First-principles data

Within SevenNet-0 (machine-learned potential), CdTiO3 (Pnma) is found to have an E − E(R-3) of 41.73 meV atom⁻¹.
Within rev-vdW-DF2, S (P3221) is found to have an E − E(R-3) of -14.66 meV atom⁻¹.